| Compound | Symmetry | Functional | Remark | ΔHf [eV/atom] |
|---|---|---|---|---|
| Hf₂TaC₃ | C2/m | PET-OMAD-S (machine-learned potential) | - | -1.0 |
| In3Ga2Al3P7N | Cm | PBEsol | - | -0.3 |
| InGa3PBi2Sb | Cm | PET-OMAD-S (machine-learned potential) | - | 0.0 |
| Ta₂NbWCo₁₂ | I4/mmm | MACE-MPA-0 (machine-learned potential) | - | -0.2 |
| ordered Mo₀.₇₅W₀.₂₅O₃ | Im-3m | r2SCAN | - | -2.0 |
| Na₃TlTe₃ | Pm-3m | LDA | doubtful: it includes the strain energy of another functional's geometry | -0.5 |
| Ti₃Co₂PtGeSi₂ | Amm2 | PBEsol | - | -0.8 |
| Sc2MnS3 | Immm | PBEsol | not the ground state | -1.5 |